Cd2SSe [R-3m]; optB88-vdW; V/N 22 A^3/atom
Cu2ZnSnO4 [P4mm], at 4.5 GPa; r²SCAN+D3(BJ); V/N 13 A^3/atom
W3VSi8 [C2/m]; PET-OMat-S (machine-learned potential); V/N 13 A^3/atom
MgZnO2 [R-3m], +1.2% biaxial strain in the (0001) plane; optB88-vdW; V/N 10 A^3/atom
Ag2LaNdO4 [I-4m2]; MACE-MPA-0 (machine-learned potential); V/N 17 A^3/atom
GeSn5N8 [Pm], +1% isotropic strain within the (001) plane; DFT-PBE; V/N 16 A^3/atom
Au2AgAl [P-6m2], at 0.5 GPa; DFT (LDA); V/N 19 A^3/atom
Fe2NiAu3 [Fd-3m]; DFT-PBE; V/N 15 A^3/atom
Ga4AlSb5 [I-4]; DFT-PBE; V/N 30 A^3/atom
Hf2As2S [P-3m1]; DFT (r2SCAN); V/N 24 A^3/atom
Ti3W9Al4 [C2], +1.6% isotropic strain within the (001) plane; DFT-PBE; V/N 16 A^3/atom
HfNb4C2N3 [R3m]; PET-MAD-S 1.6 (machine-learned potential); V/N 11 A^3/atom